DFT results

| crystal | space group | case | functional | remark | formation energy [eV] |
|---|---|---|---|---|---|
| hexagonal YOs3B2 | P6/mmm | neutral point defect Os_Y, 36-atom supercell, elemental reference states | DFT-r2SCAN | - | 3.5 |
| orthorhombic YSc2PtGa3Ge2 | Amm2 | neutral point defect V_Ge, 36-atom supercell, elemental reference states | TM | doubtful: it includes the strain energy of another functional's geometry | 1.7 |
| rhombohedral Sc8SiAs3Te4 | R-3m | neutral point defect Si_Te (site 2 of 2), 32-atom supercell, elemental reference states | rVV10 | doubtful: it includes the strain energy of another functional's geometry | 1.3 |
| orthorhombic ordered Sn0.5Si1.5GeC | Fmm2 | neutral point defect V_C, 32-atom supercell, elemental reference states | DFT-r2SCAN | doubtful: the cells may differ in a second way, such as a distortion that only some of them made, so their differences needn't come from the stated change | 0.1 |
| trigonal Hf3Au2CuAl3 | P31m | neutral point defect Au_Al, 27-atom supercell, elemental reference states | DFT-HSE06 | doubtful: it includes the strain energy of another functional's geometry | -0.2 |
| tetragonal BaPt2As2 | I4/mmm | neutral point defect V_Ba, 30-atom supercell, elemental reference states | PET-OMAD-S (machine-learned potential) | - | 4.0 |
| tetragonal Mn2Pd9Al | P4/mmm | neutral point defect V_Pd (site 1 of 4), 48-atom supercell, elemental reference states | PET-OMat-S (machine-learned potential) | - | 1.1 |
| orthorhombic C3N | Cmmm | neutral point defect V_C (site 1 of 2), supercell of 32 atoms, under carbon-rich conditions | rev-vdW-DF2 | doubtful: it includes the strain energy of another functional's geometry | 7.9 |
| hexagonal Nb5Pt3O | P63/mcm | neutral point defect V_O, 36-atom supercell, elemental reference states | MACE-MPA-0 (machine-learned potential) | - | 3.7 |
| W3MoGe4Si4 | P4mm | neutral Ge vacancy (next to 1 Mo, 5 Si and 4 W), 48-atom cell, from the pure elements | DFT-HSE06 | doubtful: it includes the strain energy of another functional's geometry | 2.3 |
| SnSi5N8 | Pm | neutral Si vacancy (site 2 of 5), 28-atom cell, from the pure elements | DFT-r2SCAN | - | 8.0 |
| orthorhombic ordered Ge0.75Si0.25 | Cmcm | neutral point defect Si_Ge (next to 4 Ge), supercell of 32 atoms, under germanium-rich conditions | DFT-PBEsol | - | -0.1 |
| monoclinic ordered W0.25Mo0.75S0.75Te1.25 | Pm | neutral point defect V_S (site 2 of 3), 24-atom supercell, elemental reference states | DFT (LDA) | doubtful: it includes the strain energy of another functional's geometry | 3.7 |
| rhombohedral ordered Ga0.4Al0.6N | R3m | neutral point defect N_i, 40-atom supercell, elemental reference states | PET-OMat-S+D3(BJ) (machine-learned potential) | - | 4.5 |
| trigonal CoCuAl | P3m1 | neutral point defect V_Cu, 27-atom supercell, elemental reference states | BLYP | doubtful: it includes the strain energy of another functional's geometry | 0.7 |
| tetragonal Y2CuZnAs2O2 | P-4m2 | neutral point defect Cu_Y, 32-atom supercell, elemental reference states | optB88-vdW | doubtful: it includes the strain energy of another functional's geometry | 7.5 |
| triclinic Ag7Al | P-1 | neutral point defect N_i, supercell of 24 atoms, under silver-rich conditions | DFT (LDA) | doubtful: it includes the strain energy of another functional's geometry | 1.1 |
| trigonal Al2NP | P3m1 | neutral point defect V_N (site 2 of 2), 32-atom supercell, elemental reference states | MACE-MPA-0 (machine-learned potential) | - | 4.2 |
| La2Y3LuO9 | P3m1 | neutral Lu-on-Y antisite (site 2 of 3), 45-atom cell, from the pure elements | MACE-MPA-0 (machine-learned potential) | - | -0.2 |
| monoclinic Co2Pt3Ni4 | C2/m | neutral point defect Co_Pt (next to 4 Co, 6 Ni and 2 Pt), 36-atom supercell, elemental reference states | MACE-MPA-0 (machine-learned potential) | - | 0.2 |
| trigonal ordered PtS0.4Se0.6Te | P3m1 | neutral point defect V_Se (site 2 of 3), 60-atom supercell, elemental reference states | PET-OMat-S (machine-learned potential) | doubtful: it includes the strain energy of another functional's geometry | 1.5 |
| tetragonal Sr2Zn3Al4Si | P-4m2 | neutral point defect V_Al (site 1 of 3), 30-atom supercell, elemental reference states | r²SCAN+D3(BJ)-ATM | - | 1.9 |
| trigonal ordered PtS0.8Se1.2 | P-3m1 | neutral point defect S_i, 45-atom supercell, elemental reference states | BEEF-vdW | doubtful: it includes the strain energy of another functional's geometry | 1.8 |
| orthorhombic ordered Ga0.75Al0.25N | Fmm2 | neutral point defect Al_Ga (site 1 of 3), 32-atom supercell, elemental reference states | DFT-HSE06 | - | -1.9 |
| ThCr2Si2-type SrCo2Si2 | - | neutral point defect V_Co, 25-atom supercell, elemental reference states | PET-OMat-S (machine-learned potential) | - | 1.5 |
| orthorhombic LaPd4Al | Cmmm | neutral point defect V_La, 36-atom supercell, elemental reference states | DFT-PBEsol | - | 4.9 |
| rhombohedral Sc8C3Se3O | R-3m | neutral point defect N_i, 30-atom supercell, elemental reference states | DFT-r2SCAN | - | -3.5 |
| orthorhombic V12Ga3Sn | Pmmm | neutral vanadium antisite on the gallium site (site 2 of 2), 32-atom supercell, elemental reference states | r²SCAN+SOC | - | 0.5 |
| tetragonal MgY2Sc | P4mm | neutral point defect Mg_i, 32-atom supercell, elemental reference states | DFT-PBEsol | - | 1.8 |
| SrRhGa6 | P4/mmm | neutral Rh interstitial, 32-atom cell, from the pure elements | DFT-r2SCAN | - | -0.5 |
| Ta3NbW8 | P3m1 | neutral W vacancy (site 1 of 8), 36-atom cell, from the pure elements | DFT-PBEsol | - | 4.2 |
| monoclinic ordered Ga0.8Al0.2P0.6As0.4 | Cm | neutral point defect Al_As (next to 2 Al and 2 Ga), 30-atom supercell, elemental reference states | DFT-HSE06 | doubtful: it includes the strain energy of another functional's geometry | 3.9 |